Calculated properties

## Co2Sn3Te3 (R-3)
DFT-r2SCAN results
shear modulus G: 56 GPa
elastic modulus: 136 GPa

## CaScSbTe (P63mc)
r2SCAN+rVV10 results
shear modulus G: 33 GPa
elastic modulus: 83 GPa

## PrU2O6 (P-3m1)
DFT-r2SCAN results
shear modulus G: 82 GPa
elastic modulus: 214 GPa

## Cr3Rh7 (Amm2)
DFT-r2SCAN results
shear modulus G: 111 GPa
elastic modulus: 285 GPa

## Ho2RuIr3 (P63/mmc)
DFT-r2SCAN results
shear modulus G: 80 GPa
elastic modulus: 212 GPa

## Sc6Ni2N (P21/c)
DFT-r2SCAN results
shear modulus G: 34 GPa
elastic modulus: 89 GPa

## alpha-trisilicon tetranitride
r2SCAN+rVV10 results
shear modulus G: 144 GPa
elastic modulus: 360 GPa
expt.: Young's modulus 320 GPa (α, ceramic); Si3N4 (β, P63/m): shear modulus 122 GPa

## MgMo2O4 (Fd-3m)
r2SCAN+U results
shear modulus G: 43 GPa
elastic modulus: 118 GPa